Calculated properties

Task: estimate the r2SCAN+rVV10 result for a free-standing (011) film of 8 cation layers cut from polar orthorhombic (Pca21) HfO2 (polar axis c, with 1 × (O replaced by N on the positive face and O replaced by F on the negative face) per 37 Å² cell) (remark: not checked against measurements).
Answer: average Bader charge on the cations of cation plane 1, counting from the surface with positive polarization charge 2.52 e, average Bader charge on the cations of cation plane 2, counting from the surface with positive polarization charge 2.61 e, average Bader charge on the cations of cation plane 3, counting from the surface with positive polarization charge 2.64 e, average Bader charge on the cations of cation plane 4, counting from the surface with positive polarization charge 2.65 e, average Bader charge on the cations of cation plane 5, counting from the surface with positive polarization charge 2.66 e and average Bader charge on the cations of cation plane 6, counting from the surface with positive polarization charge 2.66 e